{"formula": "BN (boron nitride)", "sg": "No. 187", "xc": "GFN1-xTB (tight binding)", "bulk modulus [GPa]": 125, "experimental value": "BN (4-coordinate): bulk modulus = 369 GPa"}
{"formula": "FeCd13", "sg": "C2/m", "xc": "PET-OMat-S (machine-learned potential)", "remark": "without LO-TO splitting", "top optical phonon [cm⁻¹]": 152}
{"formula": "La₄Hf₃O₁₂", "sg": "No. 148", "case": "lattice parameters set to La₄Ti₃O₁₂ values", "xc": "TPSS", "hole mass (harmonic mean over directions) [m_e]": 2.470}
{"formula": "In₄Ga₃As₇", "sg": "No. 160", "case": "under biaxial strain of -2% in the (0001) plane", "xc": "SevenNet-l3i5+D3(BJ) (machine-learned potential)", "volume [Å³ per atom]": 25.5}